Computed values

At the r²SCAN with HSE06 band edges level, a N-on-S substitution in Cu₂ZnSiTe₂S₂ (C2) shows a transition level above valence band (0/-1) of 0.22 eV and a transition level below conduction band (0/-1) of 1.56 eV.

According to HSE06, a random alloy of MoSe1.778S0.222 (P63/mmc) has a calculated band gap of 1.40 eV.

According to r²SCAN, the (001) surface of ZrCuGe2 (P4/nmm) (ending in 2 Ge over Zr) has a work function of 5.13 eV.

According to r²SCAN, zirconium nitride fluoride (011) (P2₁/c) (F termination above ZrN₂, from the bulk band edges) has an electron affinity of 2.61 eV.

At the r²SCAN level, a C-on-O substitution paired with an interstitial Cu atom in corundum (aluminum(III) oxide) (remark: C_O–Cu_i(+8) may not be converged; C_O(+6) may not be converged; a level of C_O–Cu_i may be missing) shows a binding energy (positive if they attract) (C_O(+6) + Cu_i(+2) → C_O–Cu_i(+8)) of -2.74 eV.

At the r²SCAN level, SrAg₂Ge₂ (001) (I4/mmm) (half a plane of Ag termination above Ge) shows an outer atoms move out from slab middle (Ag) of -0.39 Å.

According to r²SCAN, SrSnSi₃O₉ (112̄0) (P6̄c2) (SiO₂ termination above O) has a surface energy of 1.54 J/m2.

According to r²SCAN, Pr₄NS₃Cl₃ (112̄0) (P6₃mc) (Cl (out of PrSCl) termination above PrS (out of PrSCl) and Pr₂NSCl) has an outer atoms move out from slab middle (Cl) of -0.13 Å.

At the r²SCAN with HSE06 band edges level, a Mg-on-Na substitution in RbNaZn₂P₂ (P3̄m1) (remark: further charges may be stable) shows a transition level above valence band (+1/0) of 1.59 eV and a transition level below conduction band (+1/0) of 0.02 eV.

At the r²SCAN+rVV10 level, CsOH (P21/m) shows an energy of formation of -1.44 eV/atom. In the lab, CsOH (Cmcm) shows a formation enthalpy of -416.2 kJ/mol (298.15 K).

According to r²SCAN with HSE06 band edges, a S-on-P substitution in pseudocubic Si₃P₄ (P4̄3m) (remark: further charges may be stable) has a transition level above valence band (+1/0) of 0.97 eV and a transition level below conduction band (+1/0) of 0.04 eV.

According to r²SCAN+rVV10 with HSE06 band edges, a vacant Sr site in cubic antiperovskite Sr₃BiN (in the growth that favours it most) (remark: further charges may be stable) has a formation energy with Fermi level in mid gap of 1.64 eV.